| compound | symmetry | system | method | density of states N(E) averaged over approximately EF ± 0.4 eV [states/eV per atom] |
|---|---|---|---|---|
| intermetallic BaAgAl2 | #12 | - | AM05 | 0.697 |
| WTa2Ge3Si3 | #5 | - | rev-vdW-DF2 | 0.296 |
| intermetallic AgGa6 | #123 | Al replacing Ga (AlGa) (12-fold site), 1 of 24 replaced | rev-vdW-DF2 | 0.366 |
| φ-In2Ag | #140 | Au replacing In (AuIn), 1 of 16 replaced | DFT (PBEsol) | 0.370 |
| intermetallic Pd6CuGa | #123 | - | WC | 0.895 |
| iron nickel gallium nitride (Fe6NiGaN2) | #225 | neutral Ni-on-Ga antisite defect (NiGa), 40-atom simulation cell | SOGGA | 1.099 |
| lanthanum yttrium antimonide (La3YSb4) | #65 | - | r2SCAN+SOC | 0.124 |
| intermetallic CaCu12 | #12 | - | vdW-DF | 0.300 |